Calculated properties

Within DFT-r2SCAN, Sr$_5$P$_2$O$_2$ in P4/mmm is found to have a volume of 25.7 Å³/atom. Within r²SCAN+rVV10, Si2O3NH in I212121 is found to have a calculated least direct gap of 5.21 eV.